amorphous In-Zn oxide (In:Zn = 1:5), mean spectrum of 8 random O atoms, defect-free, quenched sample 6, 1 eV broadening, energy scale calibrated to ZnO's measured peak by LAK with a full core hole on r²SCAN geometries (remark: such values missed their lab check; a learned potential made the glass) → O K-edge onset energy (σ = 0.25 Mb) 531.49 eV, center of mass of the O K-edge XAS spectrum between 528 and 548 eV 538.55 eV, X-ray absorption peak energy Ep (O K edge, 1st of 2 peaks) 533.9 eV, O K-edge NEXAFS peak energy (2nd peak out of 2) 538.0 eV
a-InGaZnO (In:Ga:Zn = 3:2:1), O atom (of a hydroxyl; neighbours Ga at 1.86 Å (which has 4 O), In at 2.19 Å (6 O); H at 0.995 Å; 1.0 Å from the defect) at interstitial H (charge +1; as a hydroxyl; nearest metals Ga at 2.5 Å, In at 2.7 Å, Zn at 2.8 Å, Ga at 3.1 Å and In at 3.1 Å), 1 eV smearing, energy calibration from the experimental ZnO peak position by LAK with a full core hole on r²SCAN geometries (remark: such values missed their lab check; a learned potential made the glass; includes a lasting rearrangement of the glass) → O K-edge onset energy (σ = 0.25 Mb) 533.71 eV, center of mass of the O K-edge XAS spectrum between 528 and 548 eV 539.39 eV, X-ray absorption peak energy Ep (O K edge, 1st of 2 peaks) 537.6 eV, O K-edge NEXAFS peak energy (2nd peak out of 2) 541.2 eV